First-principles data

[r²SCAN] RhPt2 [#164]: ε2^inter(0.5 eV) = 210, ε2^inter(0.75 eV) = 124, ε2^inter(1 eV) = 73, ε2^inter(1.25 eV) = 44, ε2^inter(1.5 eV) = 35, ε2^inter(2 eV) = 22
[r²SCAN] Mg3Pt2Ga3 [#63]: ε2^inter(3 eV) = 9.0, ε2^inter(5 eV) = 5.0
[r²SCAN] Sr2NiRuIn4 [Amm2]: ε2^inter(0.5 eV) = 68, ε2^inter(0.75 eV) = 39, ε2^inter(1 eV) = 33, ε2^inter(1.25 eV) = 22, ε2^inter(1.5 eV) = 17, ε2^inter(2 eV) = 13
[r²SCAN] YScZn3 [#12]: ε2^inter(3 eV) = 9.8, ε2^inter(5 eV) = 6.6
[r2SCAN+rVV10] La6P2NTe3 [#12]: ε2^inter(0.5 eV) = 13, ε2^inter(0.75 eV) = 6.9, ε2^inter(1 eV) = 8.7, ε2^inter(1.25 eV) = 6.7, ε2^inter(1.5 eV) = 3.0, ε2^inter(2 eV) = 2.7
[r²SCAN] Ta5W4Ir [P4/mmm]: ε2^inter(3 eV) = 17, ε2^inter(5 eV) = 19
[r2SCAN+rVV10] K2N3 [Fdd2]: ε2^inter(0.5 eV) = 0.00, ε2^inter(0.75 eV) = 0.05, ε2^inter(1 eV) = 0.10, ε2^inter(1.25 eV) = 0.19, ε2^inter(1.5 eV) = 0.56, ε2^inter(2 eV) = 2.6
[r²SCAN] Mg4Rh3Pt [I4/mmm]: ε2^inter(0.5 eV) = 41, ε2^inter(0.75 eV) = 26, ε2^inter(1 eV) = 16, ε2^inter(1.25 eV) = 13, ε2^inter(1.5 eV) = 15, ε2^inter(2 eV) = 15
[r²SCAN] ZrPtGa5 [#123]: ε2^inter(0.5 eV) = 47, ε2^inter(0.75 eV) = 42, ε2^inter(1 eV) = 34, ε2^inter(1.25 eV) = 28, ε2^inter(1.5 eV) = 22, ε2^inter(2 eV) = 20
[r²SCAN] half-Heusler ZrCoSn: ε2^inter(3 eV) = 17, ε2^inter(5 eV) = 12
[r²SCAN] FeNi4 [#87]: ε2^inter(0.5 eV) = 64, ε2^inter(0.75 eV) = 41, ε2^inter(1 eV) = 32, ε2^inter(1.25 eV) = 34, ε2^inter(1.5 eV) = 33, ε2^inter(2 eV) = 24
[r²SCAN] Ti4C3 [#166]: ε2^inter(0.5 eV) = 35, ε2^inter(0.75 eV) = 33, ε2^inter(1 eV) = 29, ε2^inter(1.25 eV) = 22, ε2^inter(1.5 eV) = 21, ε2^inter(2 eV) = 19
[r²SCAN] La3PtIn11 [#123]: ε2^inter(3 eV) = 9.0, ε2^inter(5 eV) = 7.7
[r²SCAN] CeRh3 [#221]: ε2^inter(0.5 eV) = 16, ε2^inter(0.75 eV) = 42, ε2^inter(1 eV) = 38, ε2^inter(1.25 eV) = 37, ε2^inter(1.5 eV) = 55, ε2^inter(2 eV) = 18
[r²SCAN] HgTl2Pb2 [I4/mmm]: ε2^inter(0.5 eV) = 46, ε2^inter(0.75 eV) = 44, ε2^inter(1 eV) = 45, ε2^inter(1.25 eV) = 42, ε2^inter(1.5 eV) = 40, ε2^inter(2 eV) = 24
[r2SCAN+U+rVV10] Tl2MnBr4Cl [#123]: ε2^inter(0.5 eV) = 0.10, ε2^inter(0.75 eV) = 0.84, ε2^inter(1 eV) = 4.1, ε2^inter(1.25 eV) = 4.3, ε2^inter(1.5 eV) = 1.2, ε2^inter(2 eV) = 0.40
[r²SCAN] Mo2FeNi3 [#194]: ε2^inter(3 eV) = 25, ε2^inter(5 eV) = 7.6
[r2SCAN+rVV10] YSn2Bi [#123]: ε2^inter(3 eV) = 13, ε2^inter(5 eV) = 6.5
[r²SCAN] Zr3PtP [#63]: ε2^inter(0.5 eV) = 54, ε2^inter(0.75 eV) = 50, ε2^inter(1 eV) = 37, ε2^inter(1.25 eV) = 34, ε2^inter(1.5 eV) = 31, ε2^inter(2 eV) = 20
[r²SCAN] TaV2C2 [R-3m]: ε2^inter(3 eV) = 15, ε2^inter(5 eV) = 11
[r²SCAN] Mg2WB6 [#191]: ε2^inter(0.5 eV) = 18, ε2^inter(0.75 eV) = 13, ε2^inter(1 eV) = 3.7, ε2^inter(1.25 eV) = 1.7, ε2^inter(1.5 eV) = 1.0, ε2^inter(2 eV) = 1.1
[r²SCAN] Cu2PtSi [Imm2]: ε2^inter(3 eV) = 11, ε2^inter(5 eV) = 7.3
[r2SCAN+U] Cu4MnCl6F [#216]: ε2^inter(0.5 eV) = 4.7, ε2^inter(0.75 eV) = 1.1, ε2^inter(1 eV) = 0.39, ε2^inter(1.25 eV) = 0.96, ε2^inter(1.5 eV) = 0.04, ε2^inter(2 eV) = 0.10
[r²SCAN] TiFe6Al [#123]: ε2^inter(0.5 eV) = 62, ε2^inter(0.75 eV) = 62, ε2^inter(1 eV) = 45, ε2^inter(1.25 eV) = 38, ε2^inter(1.5 eV) = 33, ε2^inter(2 eV) = 24
[r²SCAN] Nb2Co6B [#225]: ε2^inter(0.5 eV) = 54, ε2^inter(0.75 eV) = 38, ε2^inter(1 eV) = 36, ε2^inter(1.25 eV) = 32, ε2^inter(1.5 eV) = 41, ε2^inter(2 eV) = 42
[r²SCAN] Y2ScGa9 [#123]: ε2^inter(3 eV) = 14, ε2^inter(5 eV) = 7.6
[r²SCAN] Sr3Ga2Al4 [#12]: ε2^inter(0.5 eV) = 35, ε2^inter(0.75 eV) = 24, ε2^inter(1 eV) = 18, ε2^inter(1.25 eV) = 21, ε2^inter(1.5 eV) = 24, ε2^inter(2 eV) = 26
[r²SCAN] Rh12Ir3Cu [#123]: ε2^inter(3 eV) = 16, ε2^inter(5 eV) = 4.2
[r2SCAN+rVV10] La4Sb2PTe [#10]: ε2^inter(0.5 eV) = 2.6, ε2^inter(0.75 eV) = 0.69, ε2^inter(1 eV) = 0.75, ε2^inter(1.25 eV) = 2.2, ε2^inter(1.5 eV) = 5.3, ε2^inter(2 eV) = 7.1
[r²SCAN] Nb4NiB [#124]: ε2^inter(3 eV) = 18, ε2^inter(5 eV) = 11
[r²SCAN] MgRh3In2 [P4/mmm]: ε2^inter(0.5 eV) = 28, ε2^inter(0.75 eV) = 23, ε2^inter(1 eV) = 26, ε2^inter(1.25 eV) = 25, ε2^inter(1.5 eV) = 23, ε2^inter(2 eV) = 18
[r²SCAN] Sr2Pd3ZnGe4 [#115]: ε2^inter(0.5 eV) = 61, ε2^inter(0.75 eV) = 39, ε2^inter(1 eV) = 26, ε2^inter(1.25 eV) = 20, ε2^inter(1.5 eV) = 19, ε2^inter(2 eV) = 10